{"compound": "Ca2PdSi3", "space_group": "P6/mmm", "method": "r2SCAN", "B0 [GPa]": 76}
{"compound": "tetragonal Rh4Ru", "space_group": "I4/m, No. 87", "method": "r2SCAN", "B0 [GPa]": 294}
{"compound": "Ba6Ni5O15", "space_group": "R32", "method": "r²SCAN+U", "B0 [GPa]": 109}
{"compound": "cubic Fe2Nb4N", "space_group": "Fd-3m, No. 227", "method": "r2SCAN", "B0 [GPa]": 211}
{"compound": "monoclinic MgCuO2", "space_group": "P2_1/m, No. 11", "method": "r2SCAN", "B0 [GPa]": 121}
{"compound": "orthorhombic Ga3Sr3Ge2", "space_group": "Cmcm, No. 63", "method": "r2SCAN", "B0 [GPa]": 45}
{"compound": "Pd6GaTe", "space_group": "P4/mmm", "method": "r2SCAN", "B0 [GPa]": 159}
{"compound": "cubic BiSnNb6", "space_group": "Pm-3, No. 200", "method": "r2SCAN", "B0 [GPa]": 169}